DFT results

O vacancy near the interface of ZrO2/SiO2 on the (001) surface of Si, in SiO2 (amorphous), 2.2 Å away from its boundary with the upper (001) side of the Si slab, interface no. 1, site with 2-fold silicon coordination by HSE06 (remark: one site in one model; not converged with the cell's size; this method missed its lab check) => disproportionation energy U_eff for 2 D^q → D^(q+1) + D^(q−1), q = +1 -0.12 eV
interstitial O2 in amorphous In-Ga-O (In:Ga = 1:1), site beside a cavity, triplet O2 when q = 0, no metal–O bond at either end by HSE06 (relaxed in HSE06) (remark: a learned potential made the glass; not checked against measurements, and a related check on crystals missed; one site in one model) => defect correlation energy U_eff -0.12 eV
Ge_2Si≡Ge• near SiO2 on relaxed Si0.25Ge0.75(001), 0.5 Å deep in Si0.25Ge0.75, measured from interface 2 by TASK (remark: one site in one model; the same calculation in HSE06 failed its lab check on Si and SiC) => disproportionation energy U_eff for 2 D^q → D^(q+1) + D^(q−1), q = 0 0.92 eV
near-interface Ge dangling bond backed by three Ge, GeO2 on Ge(001), model 2, 2.3 Å from interface 1 on the Ge side by HSE06 (remark: one site in one model; this method failed its lab check on Si and SiC) => disproportionation energy U_eff for 2 D^q → D^(q+1) + D^(q−1), q = 0 0.22 eV
an interstitial O2 molecule in amorphous In-Ga-Zn oxide (In:Ga:Zn = 3:1:1), at a site beside a void where it rests at charge 0 as a triplet O2 molecule, with O bonded to no metal, and O bonded to no metal by DD-PBE0 (remark: a learned potential made the glass; not checked against measurements, and a related check on crystals missed; one site in one model) => defect correlation energy U_eff -0.35 eV
interstitial H near the interfaces of HfO2 over SiO2 on Si(110), 1.7 Å into the amorphous HfO2 from interface 3, the second interface of SiO2 with HfO2, bonded to 1 O at charge +1, bonded to 2 Hf at charge -1 by r²SCAN (remark: one site in one model; the same calculation in HSE06 missed its lab check) => disproportionation energy U_eff for 2 D^q → D^(q+1) + D^(q−1), q = 0 -3.96 eV
N on O's site in amorphous In-Ga-Zn oxide (In:Ga:Zn = 2:1:2), at an O site originally bonded to Zn at 1.93 Å, Zn at 1.93 Å, In at 2.16 Å, In at 2.22 Å by HSE06 (remark: a learned potential made the glass; not checked against measurements, and a related check on crystals missed; a single hole may be bound too weakly; one site in one model) => defect correlation energy U_eff -0.14 eV
N_O in amorphous In-Ga-Zn-O (In:Ga:Zn = 2:3:1), O site coordinated by one Ga (1.86 Å), one Zn (2.05 Å) and two In (2.10, 2.30 Å) in the pristine host by HISS (remark: a learned potential made the glass; not checked against measurements, and a related check on crystals missed; a single hole may be bound too weakly; one site in one model) => defect correlation energy U_eff -1.10 eV
O vacancy near the interface of an amorphous SiO2 layer on a MoS2 monolayer, site in the amorphous SiO2 film, 2.7 Å off interface 1, CN = 2 (Si) by r²SCAN+rVV10 (remark: one site in one model; not converged with the cell's size; the same calculation in HSE06 missed its lab check) => disproportionation energy U_eff for 2 D^q → D^(q+1) + D^(q−1), q = +1 -0.47 eV
N_O in low-density a-InGaZnO4 (5.53 g/cm³), O site with Ga–O = 1.86 Å, Zn–O = 1.96 Å and In–O = 2.11 Å before defect formation by DD-PBE0 (remark: a learned potential made the glass; not checked against measurements, and a related check on crystals missed; a single hole may be bound too weakly; one site in one model) => defect correlation energy U_eff 0.18 eV
oxygen vacancy (V_O) close to the interface between amorphous HfO2 and amorphous InGaZnO4, site in the amorphous InGaZnO4 film, 4.0 Å off interface 1, CN = 3 (Ga) by r²SCAN (remark: one site in one model; includes a wider rearrangement of the stack; not converged with the cell's size; a lower structure may be missing; the same calculation in HSE06 missed its lab check) => disproportionation energy U_eff for 2 D^q → D^(q+1) + D^(q−1), q = +1 -1.03 eV
missing O atom near the interface of a Si4O5N2 film on Si(001), site in the amorphous Si4O5N2 film, 1.3 Å off interface 2, CN = 2 (Si) by r²SCAN (remark: one site in one model; the same calculation in HSE06 missed its lab check) => disproportionation energy U_eff for 2 D^q → D^(q+1) + D^(q−1), q = +1 -1.42 eV